α-cristobalite SiO2(101) with 4.9 Si-CH3 per nm², etch step (*O)3Si(CH3) + H2O(g) → (*O)3Si(OH) + CH4(g) (H2O replacing CH3), cell area 1.63 nm² by rev-vdW-DF2//r2SCAN+rVV10 (remark: not checked against measurements) → adsorption energy before reaction (negative if bound) -0.33 eV, reaction energy (from the separated reactants to the separated products) -1.10 eV, reaction energy (from the separated reactants to the adsorbed products, before desorption) -1.18 eV, desorption energy of the gaseous product 0.08 eV
zinc-blende-type GaN alloyed with Er at a cation fraction of 4.17%, zero stress, one Ga46Er2N48 special quasirandom structure (SQS) by r2SCAN meta-GGA (remark: not checked against measurements) → lattice constant a 4.528 Å
Bi at the Cu(111)/Ru(0001) coincidence interface, substituting on the most compressed Cu site, one solute atom per 0.72 nm², matched at 13:12 surface cells, rotated by 16.1°, Ru strained by -2.7% and -2.7% by r2SCAN meta-GGA (remark: not checked against measurements; an idealized interface, with no sites tried inside the Ru) → segregation energy from a substitutional site in bulk Cu (negative if bound) 0.13 eV
gas-phase reaction e + OsBr4 → OsBr3 + Br⁺ + 2e by PBE0-D3(BJ)//ωB97X-D3(BJ) (remark: not checked against measurements; a ground state's spin is unsure) → thermochemical threshold energy at 0 K 14.38 eV
hydroxylated α-Al2O3(0001) slab with 15.3 bridging OH per nm² of surface, ordered monolayer of the silanetriol C2H8O3Si (O-H* + R-Si(OH)3 → O-Si(OH)2R* + H2O, R = ethyl), coverage 5.11 molecules nm⁻², 1 per surface cell by rev-vdW-DF2 (remark: the silanes aren't cross-linked) → mean number of bonds to the surface 1 per molecule, bond length from the molecule's Si to the surface's O 1.66 Å
reaction CpH* → (Cp)* + H* on Ni-terminated δ-Ni2Si(100) (axes b < a < c) by rev-vdW-DF2 → C-H distance in the transition state (breaking bond) 1.59 Å, magnitude of the transition state's imaginary frequency (rigid slab) 899 cm-1, net Bader charge on the adsorbate in the transition state -0.38 e, zero-point correction to the forward barrier -0.18 eV
cubic Cu (Fm-3m, No. 225), P on Cu's site at the coherent twin boundary on (111) by r2SCAN meta-GGA (remark: this method missed its lab check) → change in the fault energy per 1% of sites (estimated for a dilute random solution) -6.4 mJ/m²
B1-phase AlN with Zn occupying 16.7% and Ta occupying 8.33% of cation sites, zero stress, one Al36Zn8Ta4N48 special quasirandom structure (SQS) by r2SCAN+rVV10 → volume per cation site 17.65 Å³
aqueous conversion of [Si(C3H3O4)(OH)3] (tetrahedral, singlet, ligand bound by 1 carboxyl O, protonated at carboxyl O) to [Si(C3H2O4)(OH)2] (tetrahedral, singlet, ligand bound by 2 carboxyl O), balanced by liquid water; ligand, in any protonation state: malonate by r2SCAN-D4/SMD//B3LYP-D4 with no outer waters (remark: not checked against measurements) → standard Gibbs energy change at 25 °C 13.7 kJ/mol
an In dangling bond (backed by two P and one O) near the interface of Al2O3 on In-terminated InP(001), 0.5 Å into the InP from interface 1, the upper cation-terminated (001) face of InP against Al2O3, total charge 0, reaction: In• + H2 → In-H + H by r2SCAN meta-GGA (remark: one path at one site in one model; the released atom ends up bonded, not free; not checked against measurements) → energy of the initial state relative to the neutral dangling bond alone and H2 in the gas -0.01 eV, energy of the transition state relative to the neutral dangling bond alone and H2 in the gas 1.16 eV, reaction energy from separated reactants to separated products 1.87 eV
amorphous SiO2 with one OH group to six Si (modelled as Si36O75H6), reaction Si-O + H2 → Si-H + H-O of one molecule with one Si-O bond, at one 1.61 Å bond picked as typical, with the attacked Si bonded to 4 O, and the leaving O to 2 Si at an angle of 157° to the bond by PBE0-D3(BJ) on r2SCAN+rVV10 geometries (remark: not checked against measurements; the glass is a bond-switching model) → energy of the molecule beside the bond before it reacts (relative to the free gas and the empty glass) 0.35 eV
gas-phase reaction AlH2(EtCp) → AlH(EtCp) + H by r2SCAN+rVV10//PBE0-D3(BJ) (remark: not checked against measurements) → reaction enthalpy at 298 K 318.4 kJ/mol